First-principles data

compound & space group & case & theory & remark & result \\
\hline
orthorhombic ordered Cd$_{0.75}$Zn$_{0.25}$S$_{0.5}$Te$_{0.5}$ & #25 & neutral vacant cadmium site (Va$_{\mathrm{Cd}}$) (next to 4 Te), vs. pure elements, 32 atoms/cell & DFT (LDA) & doubtful: it includes the strain energy of another functional's geometry & formation energy 2.44 eV \\
Rb2Na2Cu2SbP & Pm & - & hybrid DFT (HSE06) & - & calculated band gap 0.86 eV \\
CaIr$_{2}$GaSi & - & (100)-oriented film, approximately 8 Å thick, indexed in the unit cell of the ordered structure & hybrid DFT (HSE06) & - & density of states within about 0.2 eV of the Fermi level 0.324 states/eV per atom \\
monoclinic Tl$_{2}$SnF$_{2}$Br$_{2}$Cl$_{2}$ & #12 & - & r²SCAN+rVV10 & - & mean distance from Cl to its nearest neighbour 2.441 Å; mean distance from Br to its nearest neighbour 2.595 Å \\